Calculated properties

With harmonic transition-state theory on optB88-vdW//rev-vdW-DF2, we obtain for the reaction Ru(dmbd)(CO)2* → Ru(dmbd)(CO)* + CO* on Ru(10-15) (dmbd: 2,3-dimethylbutadiene) (remark: the same calculation in rev-vdW-DF2 missed its lab check on barriers; the path may not begin at the reactant's pose; no saddle, as the path falls straight to the products) a log10 of the backward rate constant in s⁻¹ (300 °C, per site at unit coverages) of 13.1.

With PBEsol on HSE06 geometries, we obtain for W at the Zr position in m-zirconium dioxide (charge 0, spin 1, about C1 symmetry, nucleus: O with 1 W at 2.02 Å and 2 Zr at 2.07 to 2.18 Å, 2.02 Å from the atom with the most spin) an isotropic ¹⁷O hyperfine coupling a of 0.67 MHz, an axial ¹⁷O hyperfine coupling b (A∥ = a + 2b) of -1.97 MHz, a quadrupole coupling eQVzz/h of ¹⁷O of -1.97 MHz and a net spin on the atom (in its Voronoi cell) of 0.058 electrons.

With RPBE//rev-vdW-DF2, we obtain for the reaction MoO2I2* + Si* → MoO2I* + SiI* on Mo(110) precovered with 10.7 Si per nm² (1.12 nm² surface supercell) (remark: a lower path, on which other bonds change too, may exist; only an estimate, as no saddle converged; a reactant or product has no intact minimum; further bonds break past the saddle) an energy of the transition state less that on the clean surface, both relative to the gas of 2.55 eV.

Calculations on an O atom (of a hydroxyl; neighbours Ga at 1.87 Å (which has 4 O), Zn at 1.94 Å (4 O); H at 1.002 Å; 1.0 Å from the defect) at interstitial H (charge -1; as a hydroxyl; nearest metals Ga at 2.3 Å, Zn at 2.4 Å, In at 3.0 Å, Ga at 3.1 Å and In at 3.1 Å) in amorphous In-Ga-Zn oxide (In:Ga:Zn = 1:1:2) with LAK on r2SCAN geometries (remark: such values missed their lab check; a learned potential made the glass; it may ionize in a larger cell; metals trap two of the electrons, and in HSE06 such forms are almost never as stable as charge +1) yield a quadrupole coupling C_Q of ¹⁷O of 6.84 MHz and a field-gradient asymmetry η of 0.45.

With DFT-r2SCAN, we obtain for a B–Mg defect pair (B_Si–Mg_Si) in α-quartz silica (energetically preferred configuration in each charge state) (remark: the supercell may bias an open shell's anisotropy; not checked against measurements) a lowest principal value of the elastic dipole (positive if it expands the crystal) (charge -2, Fermi level at the valence band top) of -3.2 eV, a middle principal value of the elastic dipole (positive if it expands the crystal) (charge -2, Fermi level at the valence band top) of 0.4 eV and a highest principal value of the elastic dipole (positive if it expands the crystal) (charge -2, Fermi level at the valence band top) of 6.1 eV.

Calculations on a short-circuited Mo(110)/wurtzite Al0.67Sc0.33N(0001)/Mo(110) capacitor (8 cation planes thick, ordered alloy with zigzag chains of the rarer cation, bcc Mo strained to fit the film, abrupt single-domain model, with 1 N removed and 1 O added for each outermost cation at its top interface, polarized away from the top interface) with TASK on r2SCAN+rVV10 geometries (remark: not checked against measurements) yield a shift of the top interface's electron barrier from the stoichiometric interface's of -0.11 eV.

Calculations on solid Re(Et)O3 (molecular crystal, space group P21/c, 4 formula units per primitive cell) with rev-vdW-DF2 (remark: this method missed its lab check on differences between like compounds; melting and decomposition are ignored; this method overstates metal-organics' vapor pressures, on average over tenfold; this functional's sublimation energies depend on the pseudopotentials) yield a log10 of the vapor pressure in Pa (-50 °C) of -0.7, a log10 of the vapor pressure in Pa (0 °C) of 2.1, a log10 of the vapor pressure in Pa (25 °C) of 3.2, a log10 of the vapor pressure in Pa (50 °C) of 4.1 and a sublimation temperature at a vapor pressure of 1 Torr of 273 K.

Calculations on an O atom (bonded to 2 Ga and 2 Zn; to 1 Ga and 2 Zn without the defect; 3.67 Å from the defect) at interstitial H (charge -1; as a hydroxyl; nearest metals Ga at 2.3 Å, Zn at 2.4 Å, Ga at 2.5 Å, Ga at 2.5 Å and Zn at 2.7 Å) in amorphous Ga-Zn oxide (Ga:Zn = 2:1) with DFT-r2SCAN (remark: such values missed their lab check; a learned potential made the glass; metals trap two of the electrons; includes a lasting rearrangement of the glass; the sign means little, as η is near 1) yield a quadrupole coupling C_Q of ¹⁷O of -3.41 MHz and a field-gradient asymmetry η of 0.90.

Calculations on an O atom (bonded to 2 In and 2 Zn; 3.95 Å from the defect) at an O vacancy holding two H (charge 0; as two H on metals; the missing O was bonded to 2 In and 2 Zn; nearest metals In at 2.1 Å, Zn at 2.2 Å, Zn at 2.4 Å, In at 2.8 Å and Zn at 3.0 Å) in amorphous In-Zn oxide (In:Zn = 1:2) with HSE06 on r2SCAN geometries (remark: such values missed their lab check; a learned potential made the glass; includes a lasting rearrangement of the glass) yield a quadrupole coupling C_Q of ¹⁷O of 1.53 MHz.

With G0W0@ωB97X-D3(BJ)//ωB97X-D3(BJ), we obtain for gaseous ZnCl(iPr-amd) (name: chloro(N,N'-diisopropylacetamidinato)zinc) (remark: not checked against measurements) a binding energy of occupied level 2 (counted from the highest, with levels of like energy grouped) of 10.0 eV, a binding energy of occupied level 3 (counted from the highest, with levels of like energy grouped) of 10.7 eV, a binding energy of occupied level 4 (counted from the highest, with levels of like energy grouped) of 10.7 eV, a binding energy of occupied level 5 (counted from the highest, with levels of like energy grouped) of 11.0 eV, a binding energy of occupied level 6 (counted from the highest, with levels of like energy grouped) of 11.6 eV and a binding energy of occupied level 7 (counted from the highest, with levels of like energy grouped) of 12.3 eV.

With DFT-r2SCAN, we obtain for the 7 In atoms in amorphous 1:3:6 indium-gallium-zinc oxide (quenched sample no. 8, free of defects) (remark: not checked against measurements; a learned potential made the glass) a standard deviation over atoms of the initial-state In 1s shift of 0.27 eV, a lowest initial-state In 1s binding-energy shift (relative to their mean) of -0.44 eV and a highest initial-state In 1s binding-energy shift (relative to their mean) of 0.38 eV.

Calculations on an O atom (bonded to 2 In, 1 Ga and 1 Zn; 2.69 Å from the defect) at interstitial H (charge -1; as a hydroxyl; nearest metals In at 2.7 Å, Zn at 2.7 Å, Zn at 2.7 Å, Ga at 2.9 Å and Zn at 3.0 Å) in amorphous 2:1:2 indium-gallium-zinc oxide with DFT-r2SCAN (remark: not checked against measurements; a learned potential made the glass; metals trap two of the electrons, and in HSE06 such forms are almost never as stable as charge +1; includes a lasting rearrangement of the glass; without the cell's charged background, about 0.2 eV higher per unit of positive charge; with the core hole its sign may differ) yield an initial-state O 1s binding-energy shift (relative to its element's mean in the defect-free film) of 0.56 eV and an initial-state O 1s binding-energy shift (relative to the same atom without the defect) of 0.08 eV.

Calculations on gaseous CrBr4 (name: chromium tetrabromide) with G0W0@ωB97X-D3(BJ)//ωB97X-D3(BJ) (remark: not checked against measurements) yield a binding energy of occupied level 7 (counted from the highest, with levels of like energy grouped) of 12.8 eV, a binding energy of occupied level 8 (counted from the highest, with levels of like energy grouped) of 13.3 eV, a binding energy of occupied level 9 (counted from the highest, with levels of like energy grouped) of 13.4 eV, a binding energy of occupied level 10 (counted from the highest, with levels of like energy grouped) of 24.3 eV and a binding energy of occupied level 11 (counted from the highest, with levels of like energy grouped) of 24.7 eV.

Calculations on AlH3(N(CH3)3) adsorbed on Al-terminated RuAl(100) precovered with 3.1 (Cp) per nm² (1.61 nm² surface supercell) with optB88-vdW//rev-vdW-DF2 (remark: the same calculation in rev-vdW-DF2 missed its lab check on clean surfaces; the clean surface's cell may differ in width) yield a change in adsorption energy from the clean surface (positive if weaker) of 0.79 eV.

Calculations on As on the Si site at the tetragonal MoSi2(110)/O-terminated α-quartz SiO2(0001) coincidence interface (1 solute per 1.59 nm², 9:7 surface unit cell match, twist angle 19°, SiO2 strain 4.4% and 4%) with DFT-PBEsol (remark: the same calculation in r2SCAN missed its lab check; an idealized interface, with no sites tried inside the SiO2; the partner has distorted; the conductor would break within itself first; the fracture surfaces are metastable; the bare oxygen-rich face may have a lower form) yield a Rice-Wang change in the work of separation per solute atom (negative if embrittling) (solute on the MoSi2 fracture surface) of -1.47 eV.

Calculations on an O atom (in C5H14NOSn; bonded to H and Sn; donating an H bond to O) of the adsorbed product of the step O-Sn(iPr)(NMe2)2* + H2O → O-Sn(iPr)(NMe2)(OH)* + HNMe2 (earlier: Sn(iPr)(NMe2)3 binds at O-H and loses NMe2 as HNMe2) on non-crystalline InGaZnO4 carrying 6.9 OH per nm² of surface (at a coverage of 0.86/nm²) with r2SCAN ΔSCF on r2SCAN+rVV10 geometries (remark: its lab check passed, but had no case like this; one small patch, and a learned potential made the glass; the surface is metastable, as it has a lower form; the product may have lower forms) yield a core-level O 1s binding energy (from the vacuum level of the adsorbate-free surface, calibrated to one measured line) of 535.56 eV, a core-level O 1s binding-energy shift (relative to the substrate's own line) of 1.02 eV, an initial-state part of the O 1s shift (relative to the substrate's own line) of -0.05 eV and a final-state (screening) part of the O 1s shift (relative to the substrate's own line) of 1.07 eV.

Calculations on the reaction Ir(CH2CHCH2)3* + H* → Ir(CH2CHCH2)2* + CH3CHCH2* on Ir(211) precovered with 5.5 H per nm² (1.82 nm² surface supercell) with r2SCAN+rVV10//rev-vdW-DF2 (remark: the same calculation in rev-vdW-DF2 missed its lab check on clean surfaces' barriers; only an estimate, as no saddle converged) yield an activation barrier from the separately adsorbed reactants of 1.25 eV.

Calculations on a Sc–F defect pair (Sc_Si–F_i) in 4H-silicon carbide in P6_3mc, No. 186 (4H polytype, charge -1, spin 1/2, on the quasi-cubic site of Si, about C1 symmetry, nucleus: Si with 4 C at 1.87 to 1.89 Å, 4.38 Å from the atom with the most spin) with r2SCAN on HSE06 geometries (remark: this charge is never the stable one; the isotropic part lacks core polarization) yield an isotropic ²⁹Si hyperfine coupling a of -18.6 MHz and an axial ²⁹Si hyperfine coupling b (A∥ = a + 2b) of -3.67 MHz.

Calculations on an ordered monolayer of the thiol C6HF5S (R-SH → RS* + H*, R = pentafluorophenyl, H* on a surface anion) on bare monoclinic WO3(001) (3.69 molecules per nm², 2 per cell) with optB88-vdW on rev-vdW-DF2 geometries (remark: not checked against measurements; protons moved, so the layer isn't quite the equation's product) yield a reaction energy per molecule (from the uncoated surface and the gas, negative if favourable) of -1.20 eV.

Calculations on a single Ta atom adsorbed on Al(111) at a biaxial strain of −3% with transition-state theory on r2SCAN+rVV10 (remark: not checked against measurements; the adatom is metastable, as it's lower once it enters or rearranges the surface) yield a rate per path of hopping in the easiest direction (25 °C) of 48 s⁻¹, a rate per path of hopping in the easiest direction (100 °C) of 7200 s⁻¹, a rate per path of hopping in the easiest direction (250 °C) of 2.2e+06 s⁻¹ and a rate per path of hopping in the easiest direction (400 °C) of 5.2e+07 s⁻¹.

With harmonic transition-state theory on RPBE//rev-vdW-DF2, we obtain for the reaction Ni(CH2CCH2)(Cp)* → Ni(Cp)* + CH2CCH2* on Ni-terminated δ-Ni2Si(100) (axes b < a < c) (remark: an adsorbate's ring lies on the surface, and has nearly left its metal) a log10 of the forward rate constant in s⁻¹ (200 °C) of 9.3, a log10 of the forward rate constant in s⁻¹ (300 °C) of 9.9 and a log10 of the forward rate constant in s⁻¹ (400 °C) of 10.3.

With DFT-HSE06, we obtain for a Si dangling bond (backed by two O and one Si) with As in place of the Si near the interface of SiO2 on Si(001) (model 2) (0.9 angstroms inside the SiO2 (amorphous) from interface 1) (remark: one site in one model) a net spin moment (charge state 0) of 0.00 μB, a length of the As atom's shortest bond, to O (charge state 0) of 1.788 Å and an intrinsic atomic orbital (IAO) charge of the As atom (charge state 0) of 0.91 e.

With DFT-r2SCAN, we obtain for a N–Sc defect pair (N_O–Sc_Hf) in o-hafnia in Pca2_1, No. 29 (charge 0, at a 3-fold site of O, C1 symmetry, atom: the defect's N, with 1 O, 3 Hf and 1 Sc as neighbours) an on-site force constant (stiffest axis, with all other atoms held) of 23.5 eV/Å², an on-site force constant (middle axis, with all other atoms held) of 16.6 eV/Å² and an on-site force constant (softest axis, with all other atoms held) of 8.58 eV/Å².

Calculations on the reaction N(CH3)2* → CH3NCH2* + H* on Al-terminated Al3Ta(110) precovered with 17.2 Al per nm² (1.4 nm² cell) with rev-vdW-DF2 (remark: not checked against measurements; the surface itself rearranges) yield a reaction energy (each species adsorbed separately) of 0.81 eV.

Calculations on the reaction CH3CH2C* → CH3CHC* + H* on Si-terminated HfSi(210) (axes b < c < a) with RPBE//rev-vdW-DF2 yield an activation barrier from the adsorbed reactant of 0.65 eV.

Calculations on the short-circuited Ru(0001)/Pca2_1-HfO2(111)/Ru(0001) heterostructure (6 cation planes thick, hcp Ru strained to fit the film, abrupt single-domain model, polarization counted from cubic fluorite, with 1/2 O removed for each outermost cation at its top interface, polarized toward the top interface, at the interface that the polarization points toward) with r2SCAN+rVV10 (remark: not checked against measurements) yield an areal density of contacts from the film's O to the electrode's Ru of 4.5 per nm², a shortest length of contacts from the film's O to the electrode's Ru of 2.18 Å, a mean length of contacts from the film's O to the electrode's Ru of 2.29 Å, an areal density of contacts from the film's Hf to the electrode's Ru of 37.9 per nm², a shortest length of contacts from the film's Hf to the electrode's Ru of 2.64 Å and a mean length of contacts from the film's Hf to the electrode's Ru of 3.18 Å.

With ωB97X-D3(BJ), we obtain for the gas-phase abstraction Co(N,N,N',N'-tetramethylethylenediamine)Cl2 + NH2 → Co(CH3N(CH2)CH2CH2N(CH3)CH3)Cl2 + NH3 (tmeda: tetramethylethylenediamine) an activation entropy at 298 K and 1 bar (from separated reactants, triplet path) of -188.6 J/(mol K) and a zero-point contribution to the activation enthalpy (from separated reactants, triplet path) of 7.8 kJ/mol.

With DLPNO-CCSD(T)/CBS//B3LYP-D4 plus ωB97M-V/SMD solvation, we obtain for the aqueous cleavage of the Si-O bond of Si(OH)2F-OSi(OH)3 (a cluster model of SiO2) by HF (1 further explicit water, etchant at 1 mol/L, associative path) (remark: this method missed its lab check) a Gibbs energy of the fourth transition state relative to the separated reactants (Si-O breaks, 25 °C) of 38.5 kJ/mol and a Gibbs energy of the product complex relative to the separated reactants (25 °C) of 12.5 kJ/mol.

With DD-PBE0 on HSE06 geometries, we obtain for W on Hf's site in HfZrO4 in Pc (polar orthorhombic phase, Hf and Zr in alternate (001) planes, charge 0, spin 1, about C1 symmetry, nucleus: Zr with 7 O at 2.04 to 2.26 Å, 3.44 Å from the atom with the most spin) (remark: hardly checked against measurements for such a metal; the isotropic part lacks core polarization) an axial ⁹¹Zr hyperfine coupling b (A∥ = a + 2b) of -0.33 MHz.

Calculations on substitutional Si on the As site at the As-core 30° Shockley partial in AlAs (aluminum arsenide) in F-43m, No. 216 (Burgers vector 1/6⟨112⟩, line along ⟨110⟩, glide plane (111), core structure: glide set, with its core atoms paired along the line, one defect per 16.1 Å of line) with DFT-r2SCAN (remark: this method missed its lab check in Si; includes the potential of a charged line, which depends on the cell) yield a binding energy to the dislocation (positive if they attract, Fermi level 0.69 eV above the valence band) of 0.90 eV and a binding energy to the dislocation (positive if they attract, Fermi level 1.05 eV above the valence band) of 0.90 eV.

With r2SCAN-D4//ωB97X-D3(BJ), we obtain for the gas-phase protolysis Pt(acac)2 + H2O2 → Pt(acac)(OOH) + Hacac (Hacac: acetylacetone (enol), acac: acetylacetonate) (remark: the same calculation in ωB97M-V missed its lab check on transition metals' reaction enthalpies) a reaction enthalpy at 298 K of 124.7 kJ/mol.

Calculations on the recoil ejection of Cl from the surface of initially bare cubic TaN(100), then modified (N replaced by 3 Cl: 2.6 per nm²) (kick along the outward normal to the Cl atom, which has 1 Cl-Ta bond to the surface and is outermost, 0.77 nm² cell at 0 K, one trajectory after a recoil of 4.493 eV) with r2SCAN molecular dynamics yield a force pulling the Cl back (at 10.61 fs) of 2.55 eV/Å, a force pulling the Cl back (at 23.95 fs) of 2.08 eV/Å, a force pulling the Cl back (at 40.26 fs) of 1.27 eV/Å, a force pulling the Cl back (at 59.91 fs) of 0.62 eV/Å and a force pulling the Cl back (at 82.36 fs) of 0.31 eV/Å.